Calculations on SnO2 (P42/mnm) with Zr on 3.12% of the Sn sites (8.6×10²⁰ cm⁻³) (periodic array of neutral dopants, at the undoped r2SCAN lattice, no spin-orbit coupling) with LAK on r²SCAN geometries (remark: not checked against measurements) yield a conduction-band velocity normalised to the undoped value, after correction for supercell folding, at the energy to which one electron per dopant would fill the band of 0.98, a fraction of spectral weight remaining in the unfolded conduction band at the one-electron-per-dopant filling level of 96 %, a Zr-derived fraction of the conduction band (CB) at the nominal Fermi level for one electron per impurity of 0.2 % and a projection of the pristine host conduction band onto the atom the dopant replaces, at the Fermi energy assuming one electron per dopant of 1.8 %.
Calculations on mode I cleavage on (111) in Cu (Fm-3m, No. 225) (split where the atomic layer spacing is 2.06 Å) with DFT-r2SCAN yield a bonds cut per unit area of the cleavage plane of 54.3 per nm² and a longitudinal modulus along the plane normal of 285 GPa.
With HSE06 (partly with r²SCAN force constants) + T-matrix and Boltzmann transport, we obtain for As on Al's site in alpha-Al2O3 (R-3c) (charge -2, As relaxed off the site, no free-carrier scattering, 1e20 defects/cm³, averaged over directions) (remark: the same calculation in r2SCAN missed its lab check on dopants that give free carriers; the defect's scattering is probably a little low) a κ_lat at 300 K with the defect modeled as a pure force-constant perturbation of 26.1 W/(m K).
With DFT (LDA), we obtain for (Y, Ta) co-doped SrTiO3 perovskite (1 Y and 1 Ta on Ti sites per 8 f.u.) (most favorable arrangement found, cell and ions relaxed, space group P1, referred to pseudo-cubic axes a ≤ b ≤ c) (remark: not checked against measurements) an a-axis lattice constant of 3.913 Å, a lattice constant b of 3.916 Å, a unit-cell edge length c of 3.925 Å, a formula unit volume Vfu of 60.14 Å3, a mean interoctahedral B–X–B bond angle of 162.9 ° and a maximum lattice angle deviation from 90° of 0.2 °.
Calculations on MgCp2 adsorbed on Ge(100)-(2×1), with one Cl on each dimer atom (molecular adsorbate, areal density 0.78 nm⁻²) with HSE06-D3//r²SCAN+rVV10 (remark: not checked against measurements; at best metastable, as a reacted form is lower in r2SCAN+rVV10) yield an adsorption energy E_ads (negative = exothermic) of -0.52 eV.
Calculations on Mo(NH2)Cl5* → Mo(NH)Cl5* + H* on the Mo/N-terminated β-Mo2N(001) surface with rev-vdW-DF2 (remark: this method puts whole depositions too far uphill) yield a reaction energy for separately adsorbed reactants and products of 0.12 eV.
Calculations on the gas-phase EI fragmentation CFClBrI + e⁻ → [CFClBr]⁺ + I + 2e⁻ with ωB97M-V//ωB97X-D3(BJ) yield a thermochemical onset at 0 K of 9.82 eV.
With rev-vdW-DF2, we obtain for the elementary step CH3C(CH2)(O)C(CH)CH2* + O* → CH3C(CH)(O)C(CH)CH2* + OH* on Ru(10-11) a length of the breaking C-H bond in the transition state of 1.42 Å, a r(H···O) of the newly forming bond in the transition structure of 1.34 Å, a ν_imag of the transition state (magnitude, slab frozen) of 1580 1/cm, a Bader charge on the adsorbate in the transition state (net) of -1.80 e and an E_ZPE(TS) − E_ZPE(IS) of -0.13 eV.